First-principles data

At the DFT-r2SCAN level, a (100) slab of VRh2 (thickness t ≈ 10 Å) shows a work function of 4.40 eV.
At the DFT-PBEsol level, Br_{S} in Y5SnS4 (space group I4/m) (1/12 substitution) shows a density of states within about 0.4 eV of the Fermi level of 0.400 states/eV per atom.